crystal, space group, case, theory, density of states within about 0.2 eV of the Fermi energy [states/eV per atom], average Fermi velocity [10⁵ m/s]
PtRuP, "F-43m, no. 216", "biaxial ε∥ = -1%, (110) plane", rev-vdW-DF2, 0.343, 8.428